LAK + Landauer transport gives interstitial carbon impurity at the Σ17 asymmetric grain boundary (1 -5 5)/(-7 -1 1) in body-centred cubic molybdenum, misorientation angle 61.9° (site ranked 27 of 64 from the most stable by a learned potential, 0.71 solute atoms per nm²) (remark: the same calculation in r2SCAN missed its lab check on pure metals' clean boundaries) a specific resistance added to the clean boundary's of -0.023 fΩ m², a specific resistance of 1.00 fΩ m², a mean electron reflection probability (incident from the (1 -5 5) grain) of 52.5 %, a mean electron reflection probability (incident from the (-7 -1 1) grain) of 55.2 % and a Landauer conductance per area of 0.5373 ×10¹⁵ S/m².